First-principles data

HSE06 on r2SCAN+rVV10 geometries run on antipolar orthorhombic (Pbca) ZrO2 with Ce on 6.25% of the cation sites, clamped to the polar phase's (111) plane at +1% biaxial strain, in its own lowest orientation, one quasi-random Zr30Ce2O64 cell (remark: not checked against measurements) finished: theoretical E_g (counting any defect levels) = 3.99 eV
PBEsol ΔSCF on r2SCAN+rVV10 geometries run on Si0.5Ge0.5(100)-(2×1), with one H on each dimer atom, C atom (in C4H12NSi; bonded to 3 H and C; one of 2 alike) of the adsorbed product of the step Si-H* + SiH2(NEt2)2 → Si-SiH2(NEt2)* + HNEt2, coverage 0.82 per nm² (remark: its lab check passed, but had no case like this; one random arrangement of the alloy; the product may have lower forms) finished: C 1s core-level binding energy (CLBE, from the surface's pre-adsorption vacuum level, aligned to one measured peak) = 289.41 eV
r2SCAN+rVV10 run on adsorbed Ru monomer on Cl-modified Ir(111) (¼ ML Cl) (remark: not checked against measurements; a lower route may have been missed; a lower site may have been missed; the adatom is metastable, as it's lower once it enters or rearranges the surface; it may sink or react before it hops; it has partly or wholly broken a bond of the surface; the slab's magnetism may be an artefact; the added element's arrangement is assumed) finished: activation energy for adatom hopping along the easiest direction = 0.638 eV
DD-PBE0 on HSE06 geometries run on diamond-cubic germanium, substitutional gallium complexed with substitutional nitrogen, q = -1, S = 1/2, nearly C_3v, lattice parameters fixed at experimental values (remark: the cell is far too small for this state; sensitive to the k-mesh) finished: net unpaired spin on all gallium atoms combined = 0.02 electrons, net unpaired spin on all germanium atoms combined = 0.92 electrons, net unpaired spin on all nitrogen atoms combined = 0.06 electrons